gaseous MoF5(NHMe), name: pentafluoro(methylamido)molybdenum | G0W0@ωB97X-D3(BJ)//ωB97X-D3(BJ) (remark: not checked against measurements) | ionisation energy of occupied level 1, counted from the highest, degenerate levels grouped 11.3 eV | ionisation energy of occupied level 2, counted from the highest, degenerate levels grouped 13.7 eV | ionisation energy of occupied level 3, counted from the highest, degenerate levels grouped 14.0 eV | ionisation energy of occupied level 4, counted from the highest, degenerate levels grouped 14.3 eV | ionisation energy of occupied level 5, counted from the highest, degenerate levels grouped 14.9 eV | ionisation energy of occupied level 6, counted from the highest, degenerate levels grouped 14.9 eV
amorphous oxide with a metal composition of In:Ga:Zn = 2:1:3, Zn atom (bonded to 3 O and 1 H; to 4 O without the defect; 1.68 Å from the defect) at an O vacancy holding one H (charge -1; as H on metal; the missing O was bonded to 1 In and 3 Zn; nearest metals In at 1.6 Å, Zn at 2.0 Å, Zn at 2.0 Å, Zn at 2.2 Å and Zn at 3.1 Å) | LAK on r2SCAN geometries (remark: such values missed their lab check; a learned potential made the glass; it may ionize in a larger cell; metals trap two of the electrons, and in HSE06 such forms are almost never as stable as charge +1) | ⁶⁷Zn C_Q 31.1 MHz
monoclinic HfO2 (P21/c), Sc on Hf's site next to Si on Hf's site, charge 0, spin 1/2, about C1 symmetry, nucleus: Hf with 7 O at 2.05 to 2.24 Å, 3.1 Å from the atom with the most spin | PBEsol on HSE06 geometries (remark: a lower, rearranged state exists; the isotropic part lacks core polarization) | isotropic component of the ¹⁷⁷Hf hyperfine tensor -8.01 MHz | axial part (A∥ − A_iso)/2 of the ¹⁷⁷Hf hyperfine tensor -0.36 MHz
clean Ag(111), ordered monolayer of the thiol C11H24OS (R-SH → RS* + ½ H2, R = 11-hydroxyundecyl) | r2SCAN+rVV10 on rev-vdW-DF2 geometries (remark: not checked against measurements; without the metal adatoms that real thiolates bind; a small difference, which magnifies errors) | differential reaction energy per molecule from 3.97 to 4.63 molecules/nm² (negative = favorable) -1.8 eV | differential reaction energy per molecule from 4.63 to 5.56 molecules/nm² (negative = favorable) -1.7 eV
Ir(111)-(2×2)-O (θ = 1/4, fcc sites), surface Ir atom (bonded to 9 Ir, and to N of the adsorbate; 1.1 Å below the adsorbate-free surface's top heavy atom) beside reacted Co(CO)3(NO) (split into C2CoNO3 (on Ir) and CO (on Ir and O)), coverage 0.98 per nm² | RPBE ΔSCF on r2SCAN+rVV10 geometries (remark: its lab check passed, but had no case like this; other products may be lower) | Ir 4f7/2 core-level binding energy relative to EF (calibrated against one experimental peak) 60.70 eV | Ir 4f7/2 core-level shift with respect to the substrate line -0.11 eV
single Ni interstitial in amorphous SiO2 containing one OH group for every six Si atoms, Fermi level at mid-gap | r2SCAN (remark: not checked against measurements; the glass is a bond-switching model) | lowest-energy charge state 1 e
amorphous oxide with a metal composition of In:Ga:Zn = 5:1:3, Zn atom (bonded to 4 O; 3.01 Å from the defect) at interstitial H (charge -1; as a hydroxyl; nearest metals Zn at 2.3 Å, In at 2.6 Å, Ga at 2.8 Å, In at 2.9 Å and Zn at 3.0 Å) | r2SCAN (remark: such values missed their lab check; a learned potential made the glass; it may ionize in a larger cell; metals trap two of the electrons, and in HSE06 such forms are almost never as stable as charge +1) | ⁶⁷Zn C_Q -19.9 MHz | quadrupole asymmetry parameter η 0.64
the gas-phase dissociation SeH(NiPr2)⁺ → SeH + NiPr2⁺ (rearranged) | ωB97M-V//ωB97X-D3(BJ) (remark: not checked against measurements; the ion is at best metastable) | E_diss at 0 K -0.76 eV
gas-phase proton-transfer reaction RhClF5 + HCl → RhCl2F4 + HF | transition-state theory with Eckart tunneling on ωB97M-V//ωB97X-D3(BJ) (remark: this method missed its lab check on rates; in ωB97M-V at 300 °C it's limited by collisions, so only an upper bound; overstated, as the saddle lies below the reactants; another path may be far faster) | common logarithm of the high-pressure limiting rate coefficient in cm³ molecule⁻¹ s⁻¹ at 100 °C -9.4 | common logarithm of the high-pressure limiting rate coefficient in cm³ molecule⁻¹ s⁻¹ at 200 °C -9.4 | common logarithm of the high-pressure limiting rate coefficient in cm³ molecule⁻¹ s⁻¹ at 300 °C -9.5 | common logarithm of the high-pressure limiting rate coefficient in cm³ molecule⁻¹ s⁻¹ at 400 °C -9.7
WSi2 (#139), Ir replacing W | r2SCAN | Ir Bader charge -1.24 e | local magnetic moment on Ir 0 Bohr magnetons | Ω_rel -0.4 Å3 | closest Ir-Si contact 2.64 angstrom | closest Ir-W contact 3.20 angstrom
AlRu (#221), Hf replacing Ru, rich limits set by the pure elements or spontaneous vacancies, ignoring other compounds | r2SCAN (remark: not checked against measurements) | solution energy of Hf under Ru-rich conditions, relative to bulk Hf 0.24 eV | solution energy of Hf under Al-rich conditions, relative to bulk Hf -1.18 eV
CHCHNH2 adsorbed on Al-terminated Ni2Al3(10-11) | rev-vdW-DF2 (remark: this method missed its lab check) | reaction energy to form it from the gases CH4, NH3 and H2 1.10 eV
an antiparallel bilayer of GaSe-type AlSe on SnS2 midway between AbC AccA and AbC BaaB stacking, sites lettered from the bottom, anions in capitals, strained to a common lattice | optB86b-vdW (remark: not checked against measurements) | electrostatic potential jump from the vacuum below to the vacuum above 111.7 mV
V_O with added F near the a-ZrO2/a-Al2O3 interface, 0.1 Å into the amorphous Al2O3 from interface 1 | r2SCAN (remark: one site in one model; not checked against measurements) | fluorine binding energy (positive when bound, relative to the free atom) for a charge-conserving reaction at q = -1 6.75 eV
polar orthorhombic Hf0.75Zr0.25O2 (space group 29) with cation-site Sr at 6.25% and compensating O vacancies on 3.12% of the O sublattice, stress-free, one quasi-random Hf23Zr7Sr2O62 cell, lowest unconstrained path found for polarization reversal in 32 formula units | HSE06 on r2SCAN+rVV10 geometries | calculated band gap Eg (at the transition state) 5.39 eV
H-terminated Ge(100)-(2×1) (one H per dimer atom), etch step (*Ge)Ge(OH)3 + H2O(g) → *GeH + Ge(OH)4(g) (H2O breaking the last Ge-Ge back bond; once the site has reacted with 2 H2O), 1.28 nm² cell | transition-state theory on r2SCAN+rVV10 (remark: this method missed its lab check on barriers) | log₁₀[r(1 Torr, 25 °C)/s⁻¹] for reaction from the gas phase (r per free site) -18.0 | log₁₀[r(1 Torr, 250 °C)/s⁻¹] for reaction from the gas phase (r per free site) -9.4 | log₁₀[r(1 Torr, 600 °C)/s⁻¹] for reaction from the gas phase (r per free site) -4.8 | log10 of the rate constant in s⁻¹ for passage from the adsorbed state through the TS at 25 °C -15.3 | log10 of the rate constant in s⁻¹ for passage from the adsorbed state through the TS at 250 °C -3.7 | log10 of the rate constant in s⁻¹ for passage from the adsorbed state through the TS at 600 °C 2.4
2×1 reconstructed Si0.5Ge0.5(100) surface, each dimer atom bearing one H, with O added at a density of 19.6 per square nanometre, recoil ejection of SiO from the surface, kick along the outward normal to the group SiO as a whole with ligands that it shared with its neighbours, which has 2 Si-O, 1 Si-Ge and 1 O-Si bonds to the surface and whose Si lies 4.75 Å below the highest atom, 1.22 nm² cell at 0 K | PBEsol on r2SCAN geometries (remark: not checked against measurements) | energy required to fully detach neutral SiO without re-optimisation of either fragment 11.38 eV
GaP (F-43m), O on P's site at the P core of the Lomer edge dislocation, Burgers vector 1/2⟨110⟩, line along ⟨110⟩, glide plane (001), core structure: 5/7 ring, one defect per 15.4 Å of line | r2SCAN (remark: this method missed its lab check in Si; includes the potential of a charged line, which depends on the cell; the crystal between the cell's cores is strongly sheared) | defect–dislocation binding energy at midgap EF, q = -1 at the core and q = +1 in the bulk, positive for attraction 1.78 eV | dislocation binding energy of the defect with charge +1, positive if attractive 1.44 eV | dislocation binding energy of the defect with charge -1, positive if attractive 2.18 eV
the reaction Co(tmeda)Cl2* → Co(CH3N(CH2)CH2CH2N(CH3)CH3)Cl2* + H* on Co/Si-terminated CoSi(100) precovered with 2.6 N(CH3)2 per nm², 1.56 nm² cell, tmeda: tetramethylethylenediamine | r2SCAN+rVV10//rev-vdW-DF2 (remark: the same calculation in rev-vdW-DF2 missed its lab check on clean surfaces' barriers; the energy of spin polarization is rev-vdW-DF2's; an adsorbed state may be short-lived; the barrier may be far too high, as the path may not begin at the reactant's lowest pose; the slab's lower magnetic state isn't used) | forward activation barrier from the adsorbed reactant 1.47 eV
β-Si3N4(0001) surface with 6.0 Cl atoms and 6.0 NH groups per nm², etch step (*N)SiCl3 + HCl(g) + H2O(g) → *NH + H2O(g) + SiCl4(g) (HCl breaking the last Si-N back bond, with H2O as the proton's relay; once the site has reacted with 2 HCl), 1.50 nm² cell | rev-vdW-DF2//r2SCAN+rVV10 (remark: not checked against measurements; includes the strain of a crowded layer) | simultaneous adsorption energy of both reactant molecules (below zero when bound) -0.61 eV | ΣE(isolated products) − ΣE(isolated reactants) -0.97 eV | adsorbed product complex energy with respect to the isolated reactants -1.81 eV | product desorption energy (total for both gas molecules) 0.84 eV
fluorinated α-Al2O3(0001) with 10.2 F/nm², top Al atom (originally bonded to 3 F and 3 O) carrying 3 HCOO (the surface has 3 F fewer), in a rebuilt form of the surface, 1.37 nm² cell | r2SCAN+rVV10 (remark: the surface has many rebuilt forms, and lower ones may exist) | outward shift of the Al atom 0.07 angstrom
SiO2(101) (α-cristobalite, 4.9 single silanols/nm²), reaction O-AlMeCl* + N2O → O-AlCl(OMe)* + N2 (oxidant's insertion; following O-H* + AlMe2Cl → O-AlMeCl* + CH4; the grafted Al is bonded to one O and one OH of the surface), 1.63 nm² cell | r2SCAN+rVV10 (remark: charges from the smooth valence density) | net Bader charge of the reacting Al at the TS 2.44 e | net Bader charge of the reacting C at the TS -0.45 e | net Bader charge of the reacting N at the TS 0.02 e | net Bader charge of the reacting O at the TS -0.63 e
rutile GeO2 (#136), Rh replacing Ge, net spin 1 μB at charge 0 and 0 μB at charge -1 | r2SCAN (remark: such energies were too low in their lab check) | photon energy of vertical emission on electron capture at charge 0, if radiative 0.46 eV | vertical electron photoionization energy of the defect in charge state -1 1.80 eV | vertical transition energy for radiative hole capture, initial charge state -1 0.71 eV | vertical optical ionization energy, hole to the valence band, initial charge state 0 2.05 eV
ionization equilibrium [TeO2(OH)]⁻ ⇌ H⁺ + [TeO3]²⁻ in water | DLPNO-CCSD(T)/CBS//B3LYP-D4 plus ωB97M-V/SMD solvation with no outer waters and a literature proton hydration energy (remark: the same calculation in ωB97M-V/SMD missed its lab check; the method's mean absolute error on like measurements is 4.4 log units) | pKa (25 °C) 17.9